HSE06 hybrid DFT gives neutral Si on the Au site in monoclinic AuCuSi2 (space group P2/m) (32-site supercell) a density of states within about 0.4 eV of the Fermi level of 0.185 states/eV per atom.